Task: estimate the r²SCAN result for AlHfBi (P4/nmm) (on the lattice of MgHfBi).
Answer: average DOS within approximately ±0.2 eV of the Fermi level 0.380 states/eV per atom

Q: What does r²SCAN give for In₂Al₂N₃Sb (Pm)?
A: The average DOS within approximately ±0.2 eV of the Fermi level is 0.120 states/eV per atom.

Task: estimate the r²SCAN result for TaCu (Cmcm) (on the lattice of TaIr).
Answer: average DOS within approximately ±0.2 eV of the Fermi level 1.101 states/eV per atom, mean magnitude of the group velocity on the Fermi surface 2.531 10⁵ m/s, isotropically averaged Drude plasma energy 3.647 eV and directionally averaged resistivity–mean free path product 11.67 10⁻¹⁶ Ω m²

Q: What does GGA-PBEsol give for RuAu (P3̄m1)?
A: The average DOS within approximately ±0.2 eV of the Fermi level is 0.782 states/eV per atom, the mean magnitude of the group velocity on the Fermi surface is 4.695 10⁵ m/s, the VRH shear modulus G is 66.80 GPa, the Young's modulus (Voigt–Reuss–Hill average) is 182.2 GPa, the stiffness matrix element C11 is 405.7 GPa and the stiffness matrix element C12 is 188.4 GPa.

Q: What does vdW-DF3-opt1 give for Cd₃SnS₄ (P4/mmm)?
A: The average DOS within approximately ±0.2 eV of the Fermi level is 0.139 states/eV per atom.

Task: estimate the HSE result for Ta2NbWC3 (R3m).
Answer: average DOS within approximately ±0.2 eV of the Fermi level 0.305 states/eV per atom

Q: What does DFT-LDA give for YCuRh₂C (P4/mmm)?
A: The average DOS within approximately ±0.2 eV of the Fermi level is 0.707 states/eV per atom.

Q: What does r2SCAN-L give for tungsten monophosphide (WP) (I4₁md)?
A: The average DOS within approximately ±0.2 eV of the Fermi level is 0.543 states/eV per atom, the mean magnitude of the group velocity on the Fermi surface is 4.601 10⁵ m/s and the ΔE (vs. Pnma phase) is 9.65 meV atom⁻¹.

Task: estimate the r²SCAN result for ZrSi2 (Cmcm) (-1% biaxial strain in the (001) plane).
Answer: average DOS within approximately ±0.2 eV of the Fermi level 0.211 states/eV per atom, total energy per atom referenced to zero strain 2.666 meV atom⁻¹ and ⟨σ∥⟩ (tension positive) -2.613 GPa

Q: What does mBEEF give for Ru2CuAl3 (Cmmm)?
A: The average DOS within approximately ±0.2 eV of the Fermi level is 0.304 states/eV per atom.

Task: estimate the r²SCAN result for Nb₃W₅ (Im3̄m).
Answer: average DOS within approximately ±0.2 eV of the Fermi level 0.446 states/eV per atom, VRH shear modulus G 102.1 GPa, Young's modulus (Voigt–Reuss–Hill average) 271.3 GPa, stiffness matrix element C11 435.0 GPa, stiffness matrix element C12 176.8 GPa and stiffness matrix element C44 87.28 GPa

Q: What does rVV10 give for Ti2GeSSe5 (P3m1)?
A: The average DOS within approximately ±0.2 eV of the Fermi level is 0.246 states/eV per atom, the VRH shear modulus G is 20.36 GPa, the Young's modulus (Voigt–Reuss–Hill average) is 52.14 GPa, the stiffness matrix element C11 is 107.6 GPa, the stiffness matrix element C12 is 33.65 GPa and the stiffness matrix element C13 is 18.95 GPa.

Task: estimate the r²SCAN result for BeZnPb2Sb3P (P1).
Answer: average DOS within approximately ±0.2 eV of the Fermi level 0.097 states/eV per atom

Q: What does WC give for IrRhIn₂ (Fm3̄m)?
A: The average DOS within approximately ±0.2 eV of the Fermi level is 0.589 states/eV per atom and the mean magnitude of the group velocity on the Fermi surface is 3.941 10⁵ m/s.

Q: What does r2SCAN-L give for HfNb₂TaC₄ (Pmmm) (using the TiNb₂TaC₄ cell parameters)?
A: The average DOS within approximately ±0.2 eV of the Fermi level is 0.341 states/eV per atom.

Task: estimate the GGA-PBEsol result for Ti₂PtPd₃ (Pmm2).
Answer: average DOS within approximately ±0.2 eV of the Fermi level 0.730 states/eV per atom, VRH shear modulus G 56.35 GPa, Young's modulus (Voigt–Reuss–Hill average) 154.4 GPa, isotropically averaged Drude plasma energy 4.176 eV, directionally averaged resistivity–mean free path product 11.30 10⁻¹⁶ Ω m² and ν (Hill average) 0.370

Task: estimate the LDA (VWN)+SOC result for L12 Pt₃Al (uniaxial [111] strain of -0.75%).
Answer: average DOS within approximately ±0.2 eV of the Fermi level 0.647 states/eV per atom and mean magnitude of the group velocity on the Fermi surface 3.529 10⁵ m/s

Task: estimate the GGA-PBEsol result for NiRhF₆ (R3̄) ((0001) plane strained biaxially by +2.4%, remaining dimensions unchanged).
Answer: average DOS within approximately ±0.2 eV of the Fermi level 0.727 states/eV per atom, spin polarisation near the Fermi level -71.97 %, highest spin magnetic moment among all atomic sites 1.740 Bohr magnetons, total energy per atom referenced to zero strain 3.097 meV atom⁻¹ and ⟨σ∥⟩ (tension positive) 1.700 GPa

Task: estimate the HSE12 result for ScPdZn (Cmcm).
Answer: average DOS within approximately ±0.2 eV of the Fermi level 0.404 states/eV per atom

Task: estimate the DFT-LDA result for Ca₂ZnAl₃ (R3̄m).
Answer: average DOS within approximately ±0.2 eV of the Fermi level 0.533 states/eV per atom

Task: estimate the r²SCAN result for TaNb₂Au₃ (P4/mmm) (using the TaNb₂Rh₃ cell parameters).
Answer: average DOS within approximately ±0.2 eV of the Fermi level 0.602 states/eV per atom, isotropically averaged Drude plasma energy 7.017 eV, Drude ħω_p (ab-plane component) 7.758 eV, Drude plasma frequency for light polarized along c 5.228 eV, directionally averaged resistivity–mean free path product 7.403 10⁻¹⁶ Ω m² and product of resistivity and electron mean free path in the ab plane 5.829 10⁻¹⁶ Ω m²

Task: estimate the revTPSS result for TiPtS₂Se₂ (P3̄m1).
Answer: average DOS within approximately ±0.2 eV of the Fermi level 0.323 states/eV per atom

Task: estimate the HSE result for Ti₃InB (Pm3̄m).
Answer: average DOS within approximately ±0.2 eV of the Fermi level 0.483 states/eV per atom, VRH shear modulus G 109.2 GPa, Young's modulus (Voigt–Reuss–Hill average) 260.3 GPa, stiffness matrix element C11 328.3 GPa, stiffness matrix element C12 47.08 GPa and stiffness matrix element C44 92.10 GPa

Task: estimate the HSE03 result for HfTiNb₈ (Cmmm).
Answer: average DOS within approximately ±0.2 eV of the Fermi level 1.281 states/eV per atom

Task: estimate the AM05+SOC result for TiCrNiAl (F4̄3m) (uniaxial [001] strain of +2.4%).
Answer: average DOS within approximately ±0.2 eV of the Fermi level 1.820 states/eV per atom, highest spin magnetic moment among all atomic sites 1.756 Bohr magnetons and largest orbital moment magnitude on any atom 0.018 Bohr magnetons

Task: estimate the r²SCAN result for Ti₂Co₃Al (R3̄m).
Answer: average DOS within approximately ±0.2 eV of the Fermi level 0.847 states/eV per atom

Task: estimate the vdW-DF3-opt2 result for Cu3Zn (I4/mmm).
Answer: average DOS within approximately ±0.2 eV of the Fermi level 0.287 states/eV per atom and mean magnitude of the group velocity on the Fermi surface 11.46 10⁵ m/s

Task: estimate the DFT-LDA result for ScAuAg₂ (I4/mmm).
Answer: average DOS within approximately ±0.2 eV of the Fermi level 0.408 states/eV per atom and mean magnitude of the group velocity on the Fermi surface 5.284 10⁵ m/s

Q: What does r2SCAN+rVV10 give for Co₃Al (Fm3̄m)?
A: The average DOS within approximately ±0.2 eV of the Fermi level is 0.730 states/eV per atom, the mean magnitude of the group velocity on the Fermi surface is 3.627 10⁵ m/s, the spin polarisation near the Fermi level is -58.57 % and the highest spin magnetic moment among all atomic sites is 2.076 Bohr magnetons.

Task: estimate the HSE result for Nb₃W₃Ge₂Si (P6̄2m).
Answer: average DOS within approximately ±0.2 eV of the Fermi level 0.243 states/eV per atom, VRH shear modulus G 124.1 GPa, Young's modulus (Voigt–Reuss–Hill average) 318.3 GPa, stiffness matrix element C11 412.1 GPa, stiffness matrix element C12 174.6 GPa and stiffness matrix element C13 170.9 GPa

Q: What does rVV10 give for VHfS3Se (P3m1)?
A: The average DOS within approximately ±0.2 eV of the Fermi level is 0.305 states/eV per atom, the spin polarisation near the Fermi level is 87.99 % and the highest spin magnetic moment among all atomic sites is 1.131 Bohr magnetons.

Q: What does r2SCAN+rVV10 give for HfNiC (P6̄2m) (remark: doubtful: the average over energy may be far from the value at the Fermi level itself, and can even change the other way)?
A: The average DOS within approximately ±0.2 eV of the Fermi level is 0.252 states/eV per atom.